DFT results

Compound	Case	Theory	Remark	Transition level above valence band of 4H-SiC (+2/+1) [eV]	Transition level above valence band of 4H-SiC (+1/0) [eV]
C_i near the SiO2/4H-SiC(11-20) interface	0.7 Å into the amorphous SiO2 from interface 2, bonded to 1 C + 1 O at charge +2, bonded to 1 C + 1 O + 1 Si at charge -2	DFT-r2SCAN	one site in one model; a metastable level in HSE06; the same calculation in HSE06 missed its lab check	1.23	0.04